crystal  symmetry  method  remark  average altermagnetic spin splitting (HSE06) [eV]
tetragonal Fe2GeO5  I41/amd  a study of an altermagnet's splitting in HSE06 (with r2SCAN+U's k-mesh correction)  -  0.094
monoclinic Co2I3Cl  C2  a study of an altermagnet's splitting in HSE06 (with r2SCAN's k-mesh correction)  from a coarse k-mesh  0.086
tetragonal MnFeAsO6  P42nm  a test of r2SCAN+U's magnetic order (no splitting calculated)  -  0.000
zinc-blende cobalt(II) oxide  F-43m  a test of r2SCAN+U's magnetic order (no splitting calculated)  -  0.000
orthorhombic NaBiCu2O4 (sodium bismuth copper oxide)  Cmcm  a study of an altermagnet's splitting in HSE06 (with r2SCAN's k-mesh correction)  -  0.042
double perovskite Ba2NiMoO6  Fm-3m  a test of r2SCAN+U's magnetic order (no splitting calculated)  -  0.000
monoclinic Sr2CaRuO6 (strontium calcium ruthenium oxide)  P21/c  a test of r2SCAN's magnetic order (no splitting calculated)  -  0.000
Na3MnCr3O8  R-3m  a test of r2SCAN+U's magnetic order (no splitting calculated)  -  0.000
VReBr6  Pnnm  a test of r2SCAN+U+rVV10's magnetic order (no splitting calculated)  -  0.000
cubic LuCrF6 (lutetium chromium fluoride)  Fm-3m  a test of r2SCAN+U's magnetic order (no splitting calculated)  -  0.000
orthorhombic TlMnZrF7 (thallium manganese zirconium fluoride)  Cmcm  a test of r2SCAN+U's magnetic order (no splitting calculated)  -  0.000
monoclinic MoP2O7  P21  a test of r2SCAN+U's magnetic order (no splitting calculated)  -  0.000
orthorhombic CrThS3 (chromium thorium sulfide)  Pnma  a test of r2SCAN's magnetic order (no splitting calculated)  -  0.000
monoclinic Mn2CrVTe4 (manganese chromium vanadium telluride)  C2/c  a test of r2SCAN's magnetic order (no splitting calculated)  -  0.000
tetragonal RbBa2Cr2F11 (rubidium barium chromium fluoride)  I4/mmm  a test of r2SCAN+U's magnetic order (no splitting calculated)  -  0.000
monoclinic K2TaBr6 (potassium tantalum bromide)  P21/c  a test of r2SCAN+rVV10's magnetic order (no splitting calculated)  -  0.000
tetragonal iron antimonate  I41md  a study of an altermagnet's splitting in HSE06 (with r2SCAN's k-mesh correction)  -  0.168
SrFeO2F  Imma  a study of an altermagnet's splitting in HSE06 (with r2SCAN's k-mesh correction)  -  0.023
KMoF4  P21/c  a test of r2SCAN+U's magnetic order (no splitting calculated)  -  0.000
double perovskite Ca2CoTeO6  -  a test of r2SCAN+rVV10's magnetic order (no splitting calculated)  -  0.000
CsAgFeF6  C2/c  a study of an altermagnet's splitting in HSE06 (with r2SCAN+U's k-mesh correction)  -  0.061
monoclinic CsCuPdF6 (cesium copper palladium fluoride)  C2/c  a study of an altermagnet's splitting in HSE06 (with r2SCAN's k-mesh correction)  -  0.028
orthorhombic Rb2Co3S4 (rubidium cobalt sulfide)  Ibam  a test of r2SCAN's magnetic order (no splitting calculated)  -  0.000
Pr2Mo2O7  I41/a  a test of r2SCAN+U's magnetic order (no splitting calculated)  -  0.000
monoclinic TcOF2  Cc  a study of an altermagnet's splitting in HSE06 (with r2SCAN's k-mesh correction)  from a coarse k-mesh  0.026
monoclinic KCuCoO3 (potassium copper cobalt oxide)  C2/c  a study of an altermagnet's splitting in HSE06 (with r2SCAN's k-mesh correction)  from a coarse k-mesh  0.253
monoclinic Ni4Sb2O9  Cc  a study of an altermagnet's splitting in HSE06 (with r2SCAN+U's k-mesh correction)  from a coarse k-mesh  0.028
monoclinic CuWO3F2  Cc  a study of an altermagnet's splitting in HSE06 (with r2SCAN's k-mesh correction)  -  0.027
monoclinic Na2CuMnCl6 (sodium copper manganese chloride)  P21/c  a study of an altermagnet's splitting in HSE06 (with r2SCAN+rVV10's k-mesh correction)  from a coarse k-mesh  0.031
orthorhombic Li2MnSe2 (lithium manganese selenide)  Fdd2  a study of an altermagnet's splitting in HSE06 (with r2SCAN+rVV10's k-mesh correction)  from a coarse k-mesh  0.046
monoclinic RbTcF4 (rubidium technetium fluoride)  C2/c  a study of an altermagnet's splitting in HSE06 (with r2SCAN's k-mesh correction)  from a coarse k-mesh  0.021
stannite-type copper cobalt tin sulfide  -  a test of r2SCAN's magnetic order (no splitting calculated)  -  0.000